At the r2SCAN+rVV10 shifted to the HSE06 gap level, hexagonal manganese tetrathiomolybdate (space group P-6m2, no. 187) shows a refractive index at 589 nm (across c) of 4.83 and a refractive index at 589 nm (along c) of 3.25. At the r2SCAN shifted to the HSE06 gap+SOC level, Bi7O5F11 (space group C2) shows a refractive index at 589 nm (along b) of 2.02, a refractive index at 589 nm (at 12° from a) of 2.08 and a refractive index at 589 nm (at 18° from c) of 2.15. At the r2SCAN+rVV10 shifted to the HSE06 gap level, triclinic C15H22O3 (space group P1, no. 1) shows a refractive index at 589 nm (at 53° from a) of 1.55, a refractive index at 589 nm (at 36° from b) of 1.76 and a refractive index at 589 nm (at 33° from c) of 1.77. According to r2SCAN shifted to the HSE06 gap, Ba6Nd2Ti4O17 (space group P63/mmc) has a refractive index at 589 nm (across c) of 2.01 and a refractive index at 589 nm (along c) of 2.06. According to r2SCAN+rVV10 shifted to the HSE06 gap, C12H32Se2Si4 (space group P-1) has a refractive index at 589 nm (at 23° from b) of 1.70, a refractive index at 589 nm (at 25° from a) of 1.71 and a refractive index at 589 nm (at 38° from c) of 1.78. At the r2SCAN shifted to the HSE06 gap+SOC level, monoclinic In3SbTe6 (space group P21/m, no. 11) shows a refractive index at 589 nm (along b) of 3.72, a refractive index at 589 nm (at 25° from a) of 4.14 and a refractive index at 589 nm (at 51° from c) of 4.19. At the r2SCAN shifted to the HSE06 gap level, triclinic Ag2Cu(NO3)4 (space group P-1, no. 2) shows a refractive index at 589 nm (at 15° from b) of 1.78, a refractive index at 589 nm (at 21° from a) of 1.81 and a refractive index at 589 nm (at 44° from c) of 1.85. At the r2SCAN+rVV10 shifted to the HSE06 gap level, monoclinic C18H12Cl4 (space group P21/c, no. 14) shows a refractive index at 589 nm (at 14° from a) of 1.68, a refractive index at 589 nm (along b) of 2.66 and a refractive index at 589 nm (at 14° from c) of 4.10. At the r2SCAN shifted to the HSE06 gap level, rhombohedral K2Ta4O11 (space group R-3c, no. 167) shows a refractive index at 589 nm (across c) of 2.14 and a refractive index at 589 nm (along c) of 2.23. At the r2SCAN+rVV10 shifted to the HSE06 gap level, monoclinic Tl3Ho2PuS6 (space group C2/m, no. 12) shows a refractive index at 589 nm (at 28° from a) of 2.57, a refractive index at 589 nm (at 11° from c) of 2.59 and a refractive index at 589 nm (along b) of 2.59. At the r2SCAN+rVV10 shifted to the HSE06 gap level, monoclinic Tl2SmP2S7 (space group C2/c, no. 15) shows a refractive index at 589 nm (at 52° from c) of 2.46, a refractive index at 589 nm (along b) of 2.57 and a refractive index at 589 nm (at 20° from a) of 2.60. According to r2SCAN shifted to the HSE06 gap, orthorhombic NaNb6O15F (space group Amm2, no. 38) has a refractive index at 589 nm (along a) of 2.49, a refractive index at 589 nm (along b) of 2.28 and a refractive index at 589 nm (along c) of 2.29. According to r2SCAN shifted to the HSE06 gap, monoclinic Na2MnS3 (space group C2/m, no. 12) has a refractive index at 589 nm (along b) of 3.18, a refractive index at 589 nm (nearly perpendicular to the bc plane) of 2.72 and a refractive index at 589 nm (at 9° from c) of 2.83. At the r2SCAN+rVV10 shifted to the HSE06 gap level, orthorhombic Ra2MgP2 (space group Cmc21, no. 36) shows a refractive index at 589 nm (along a) of 3.30, a refractive index at 589 nm (along b) of 3.26 and a refractive index at 589 nm (along c) of 3.48. According to r2SCAN+rVV10 shifted to the HSE06 gap, monoclinic Rb2NaAmCl6 (space group C2/m, no. 12) has a refractive index at 589 nm (along b) of 1.62, a refractive index at 589 nm (at 10° from a) of 1.63 and a refractive index at 589 nm (nearly perpendicular to the ab plane) of 1.64. According to r2SCAN shifted to the HSE06 gap, trigonal LiCoS2 (space group P-3m1, no. 164) has a refractive index at 589 nm (across c) of 3.79 and a refractive index at 589 nm (along c) of 3.22. At the r2SCAN+rVV10 shifted to the HSE06 gap level, orthorhombic ordered C2NSBr0.5Cl0.5 (space group Pnma, no. 62) shows a refractive index at 589 nm (along a) of 3.21, a refractive index at 589 nm (along b) of 1.66 and a refractive index at 589 nm (along c) of 2.30. According to r2SCAN+rVV10 shifted to the HSE06 gap, triclinic C18H12O14Yb2 (space group P-1, no. 2) has a refractive index at 589 nm (at 31° from b) of 1.59, a refractive index at 589 nm (at 30° from a) of 1.63 and a refractive index at 589 nm (at 46° from c) of 1.75. According to r2SCAN shifted to the HSE06 gap, rhombohedral Na3PtGa3O8 (space group R-3m, no. 166) has a refractive index at 589 nm (across c) of 1.99 and a refractive index at 589 nm (along c) of 1.83. According to r2SCAN+U shifted to the HSE06 gap, orthorhombic FrZnVF6 (space group Imma, no. 74) has a refractive index at 589 nm (along a) of 1.55, a refractive index at 589 nm (along b) of 1.53 and a refractive index at 589 nm (along c) of 1.55. According to r2SCAN+rVV10 shifted to the HSE06 gap, C7H6N2S (space group P21/m) has a refractive index at 589 nm (at 44° from a) of 1.57, a refractive index at 589 nm (along b) of 1.99 and a refractive index at 589 nm (at 41° from c) of 2.37. At the r2SCAN shifted to the HSE06 gap level, monoclinic samarium oxymolybdate shows a refractive index at 589 nm (along b) of 2.14, a refractive index at 589 nm (along c) of 2.19 and a refractive index at 589 nm (perpendicular to the bc plane) of 2.24. According to r2SCAN+U shifted to the HSE06 gap, monoclinic AgCoF5 (space group C2/c, no. 15) has a refractive index at 589 nm (at 49° from c) of 1.61, a refractive index at 589 nm (at 24° from a) of 1.87 and a refractive index at 589 nm (along b) of 2.11. According to r2SCAN+rVV10 shifted to the HSE06 gap, monoclinic C9H11NO4S (space group P21, no. 4) has a refractive index at 589 nm (along b) of 1.68, a refractive index at 589 nm (at 33° from a) of 1.69 and a refractive index at 589 nm (at 22° from c) of 1.80. At the r2SCAN shifted to the HSE06 gap level, monoclinic discandium trisulfide (space group C2/m, no. 12) shows a refractive index at 589 nm (nearly perpendicular to the ab plane) of 2.84, a refractive index at 589 nm (along b) of 2.87 and a refractive index at 589 nm (at 9° from a) of 2.89. At the r2SCAN+rVV10 shifted to the HSE06 gap level, monoclinic MnGaSe3 (space group C2/m, no. 12) shows a refractive index at 589 nm (along b) of 2.62, a refractive index at 589 nm (at 8° from c) of 3.05 and a refractive index at 589 nm (nearly perpendicular to the bc plane) of 2.90. According to r2SCAN+rVV10 shifted to the HSE06 gap, monoclinic Ag2SnTe2 (space group Pm, no. 6) has a refractive index at 589 nm (at 27° from a) of 4.16, a refractive index at 589 nm (along b) of 4.07 and a refractive index at 589 nm (at 43° from c) of 4.88. According to r2SCAN shifted to the HSE06 gap, triclinic MgB2H6 (space group P1, no. 1) has a refractive index at 589 nm (at 44° from a) of 1.47, a refractive index at 589 nm (at 47° from a) of 1.48 and a refractive index at 589 nm (at 37° from c) of 1.49. At the r2SCAN+rVV10 shifted to the HSE06 gap level, triclinic Sr17Ta10S42 (space group P1, no. 1) shows a refractive index at 589 nm (at 22° from c) of 2.54, a refractive index at 589 nm (at 40° from a) of 2.57 and a refractive index at 589 nm (at 39° from b) of 2.59. At the r2SCAN+rVV10 shifted to the HSE06 gap level, C8H12ClCu (space group P-1) shows a refractive index at 589 nm (at 45° from a) of 1.62, a refractive index at 589 nm (another way at 45° from a) of 1.76 and a refractive index at 589 nm (at 16° from b) of 1.79. According to r2SCAN+U shifted to the HSE06 gap, monoclinic Sr4LaMn5O15 (space group C2/m, no. 12) has a refractive index at 589 nm (at 45° from b) of 0.30, a refractive index at 589 nm (at 24° from a) of 3.28 and a refractive index at 589 nm (another way at 45° from b) of 3.29. According to r2SCAN+rVV10 shifted to the HSE06 gap, monoclinic Na2ThSnTe4 (space group P2/m, no. 10) has a refractive index at 589 nm (nearly perpendicular to the bc plane) of 3.13, a refractive index at 589 nm (along b) of 3.94 and a refractive index at 589 nm (at 4° from c) of 4.28.